{"compound": "hydrogen interstitial near the heterointerface of an amorphous HfO2 film on amorphous SiO2", "system": "within amorphous SiO2, 0.7 Å off interface 2, attached to 1 O in charge state q = +1, to 1 Hf in charge state q = -1", "method": "HISS", "remark": "one site in one model; its depth differs with its charge; the same calculation in HSE06 missed its lab check", "trap energy E_T − E_V for the +1/-1 transition, with respect to the a-HfO2 valence band [eV]": 4.39}